1. ZnTlAlSe3Te (space group P1, No. 1): HSE06 hybrid DFT computed band gap 1.30 eV